Calculated properties

crystal; system; method; remark; result
the gas-phase protolysis Mo(CH3O)2F4 + CH3OH → Mo(CH3O)3F3 + HF; -; ωB97M-V//ωB97X-D3(BJ); this method missed its lab check on activation energies; enthalpy of activation at 298 K (singlet pathway, from separated reactants) 38.3 kJ mol⁻¹
abstraction reaction SiH2Cl2 + Br → SiHCl2 + HBr in the gas phase; -; PW6B95-D3(BJ)//ωB97X-D3(BJ); "the same calculation in ωB97M-V missed its lab check on activation energies; the saddle lies below the separated products"; ΔH‡(298 K) relative to separated reactants on the doublet surface 9.4 kJ mol⁻¹
the gas-phase protolysis WF6 + CH3CH2OH → W(CH3CH2O)F5 + HF; -; CCSD(T)//ωB97X-D3(BJ); "the same calculation in ωB97M-V missed its lab check on activation energies; its basis overbinds saddles with such heavy atoms, so the barrier is probably too low"; enthalpy of activation at 298 K (singlet pathway, from separated reactants) 44.7 kJ mol⁻¹
gas-phase formation of Rh(C2H5)3 and Zn(C2H5)Cl from Rh(C2H5)2Cl and Zn(C2H5)2 via ligand exchange; -; PW6B95-D3(BJ)//ωB97X-D3(BJ); "not checked against measurements; the saddle lies below the separated products"; enthalpy of activation at 298 K (singlet pathway, from separated reactants) -65.8 kJ mol⁻¹
NiH(tmeda)Cl + SiCl(CH3)3 product channel of the gas-phase Ni(tmeda)Cl2 + SiH(CH3)3 reaction; tmeda: tetramethylethylenediamine; PBE0-D3(BJ)//ωB97X-D3(BJ); not checked against measurements; Δ‡H at 298 K (triplet PES, referenced to separated reactants) 77.4 kJ mol⁻¹
the gas-phase protolysis Ni(CH2CHCH2)Cp + HN(CH3)2 → Ni(N(CH3)2)Cp + CH3CHCH2; -; PW6B95-D3(BJ)//ωB97X-D3(BJ); the same calculation in ωB97M-V missed its lab check on activation energies; enthalpy of activation at 298 K (singlet pathway, from separated reactants) 75.4 kJ mol⁻¹
gas-phase oxidative addition Ru(cymene) + CH3OH → RuH(cymene)(CH3O); cymene: p-cymene; ωB97M-V//ωB97X-D3(BJ) (ωB97X-V for some structures); this method missed its lab check on activation energies; enthalpy of activation at 298 K (singlet pathway, from separated reactants) -7.1 kJ mol⁻¹
gas-phase formation of SiH4 and AlH2I from SiH3I and AlH3 via ligand exchange; -; r²SCAN-D4//ωB97X-D3(BJ); not checked against measurements; enthalpy of activation at 298 K (singlet pathway, from separated reactants) -7.9 kJ mol⁻¹
homogeneous gas-phase silylation step VCl4 + SiH4 → V(SiH3)Cl3 + HCl; -; r²SCAN-D4//ωB97X-D3(BJ); not checked against measurements; ΔH‡(298 K) relative to separated reactants on the doublet surface 148.4 kJ mol⁻¹
gas-phase proton-transfer reaction BH2CH3 + H2 → BH3 + CH4; -; ωB97M-V//ωB97X-D3(BJ); this method missed its lab check on activation energies; enthalpy of activation at 298 K (singlet pathway, from separated reactants) 74.3 kJ mol⁻¹
the gas-phase ligand exchange Al(CH3CH(CH3)O)(CH3)2 + SiCl(CH3)3 → Al(CH3CH(CH3)O)(CH3)Cl + Si(CH3)4; -; r²SCAN-D4//ωB97X-D3(BJ); not checked against measurements; enthalpy of activation at 298 K (singlet pathway, from separated reactants) 78.7 kJ mol⁻¹
the gas-phase ligand exchange SiH(CH3)2(N(CH3)2) + SiH4 → SiH2(CH3)(N(CH3)2) + SiH3CH3; -; CCSD(T)//ωB97X-D3(BJ); not checked against measurements; enthalpy of activation at 298 K (singlet pathway, from separated reactants) 263.6 kJ mol⁻¹
protolysis reaction Al(CH3)2Cl(g) + CH3C(O)OH(g) → Al(CH3C(O)O)(CH3)2(g) + HCl(g); -; r²SCAN-D4//ωB97X-D3(BJ); the same calculation in ωB97M-V missed its lab check on activation energies; enthalpy of activation at 298 K (singlet pathway, from separated reactants) -25.9 kJ mol⁻¹
gas-phase proton-transfer reaction SiCl(CH3)2(NH2) + NH3 → SiCl(CH3)(NH2)2 + CH4; -; PW6B95-D3(BJ)//ωB97X-D3(BJ); the same calculation in ωB97M-V missed its lab check on activation energies; enthalpy of activation at 298 K (singlet pathway, from separated reactants) 169.0 kJ mol⁻¹
gas-phase oxidative addition of SiH2Cl2 to IrCl3 to form Ir(SiH2Cl)Cl4; -; CCSD(T)//ωB97X-D3(BJ); "the same calculation in ωB97M-V missed its lab check on activation energies; a large T1 diagnostic; strong spin-orbit coupling is left out; its basis overbinds saddles with such heavy atoms, so the barrier is probably too low"; Δ‡H at 298 K (triplet PES, referenced to separated reactants) 1.0 kJ mol⁻¹
abstraction by H in the gas phase, Al(CH3CH(CH3)O)(CH3)2 + H → Al(CH3C(CH3)O)(CH3)2 + H2; -; CCSD(T)//ωB97X-D3(BJ); the same calculation in ωB97M-V missed its lab check on activation energies; ΔH‡(298 K) relative to separated reactants on the doublet surface 20.1 kJ mol⁻¹